First-principles data

Q: What does r²SCAN give for Sc4Rh3Al in P4/mmm, #123?
A: The unscreened Drude plasma energy is 4.19 eV, the minimum unscreened plasma energy over polarizations is 3.92 eV, the energy of the lowest plasmon mode is 12.93 eV, the plasmonic figure of merit −ε′/ε″ at 633 nm is 0.30, the solar absorptance of an opaque sample is 43 % and the luminous transmittance T_lum for a 10 nm thin film is 48 %.

Q: What does r²SCAN give for BaRu2O6 in P-31m, #162?
A: The bandgap pressure coefficient α_P is -11.3 meV/GPa, the calculated volumetric deformation potential of the energy gap is 1.02 eV, the calculated logarithmic volume derivative of the minimum direct bandgap is 0.80 eV, the normalized volume derivative of the magnetic moment, (V/M)(dM/dV) is 0.28 and the modulus of hydrostatic compression is 90.5 GPa.

Q: What does r²SCAN give for Ca8Pd3Pt2 in Cmmm, #65?
A: The electronic density of states N(E_F) with SO coupling is 0.32 per eV per atom.

Task: estimate the r²SCAN result for LaYMn4Si4 in P4/mmm, #123.
Answer: cell volume per atom 17.7 Å^3/atom